The (110) surface of K2NiF6 (Fm-3m) (11.4 Å film) was studied in r2SCAN, where its specific surface energy equals 0.24 J m⁻².
Within GAM, neutral V_Ta in Al2TaTi5C4 (No. 164) (48-atom cell, from the pure elements) (remark: doubtful: it includes the strain energy of another functional's geometry) is found to have an E_f of 5.88 eV.